Simulation summary

Crystal & Case & Theory & Quadrupole coupling eQVzz/h of ¹¹⁵In [MHz] & Net spin on the atom (in its Voronoi cell) [electrons] \\
\hline
cubic diindium trioxide & substitutional Rh impurity at the In site (Rh_In), charge +2, spin 1, on the In site with 6 O at a mean 2.18 Å, about Ci symmetry, nucleus: In with 6 O at 2.10 to 2.45 Å, 3.39 Å from the atom with the most spin, mean of 2 alike & r2SCAN on HSE06 geometries & 232 & 0.007 \\